Computed values

Calculations on Sr2DyTaO6 [P21/c] with hybrid DFT (HSE06) (remark: 4f levels left out) yield a calculated lowest direct bandgap of 5.54 eV.
With r2SCAN+rVV10, we obtain for trigonal IrSiSe3 [P-31m] a bulk modulus K of 42 GPa.
With r2SCAN, with independent particles, we obtain for orthorhombic Pd5Cu2Ga [Pbam] a k_film(193 nm) of 1.47 and a thin-film refractive index (n) at λ = 193 nm of 1.39.
With r2SCAN+rVV10, we obtain for CsSrAsSe4 [P21] a largest principal value of the r2SCAN BTE lattice thermal conductivity tensor at 300 K of 0.64 W/m-K.
Calculations on orthorhombic CaSb2S4 [Pnma] with r2SCAN+rVV10 yield a mass density of 3.90 g/cm3, a decomposition energy (negative if stable) of 37 meV/atom and an atomization energy per atom of 3.77 eV per atom.
With r2SCAN+rVV10, we obtain for tetragonal Hg2Cd2ZnTe5 [I-4m2] a mass density of 6.63 g/cm3, a decomposition energy (negative if stable) of 11 meV/atom and an atomization energy per atom of 2.20 eV per atom.
With DFT (r2SCAN), we obtain for monoclinic YC [C2/m] a bulk modulus K of 54 GPa.
In the lab, Ta (Im-3m) shows a mean surface energy of 2.5 J/m² (solid at melting point). Calculations on the (301) face of beta-Ta [P4_2/mnm] with DFT (r2SCAN) yield a surface energy γ of 2.9 J m⁻².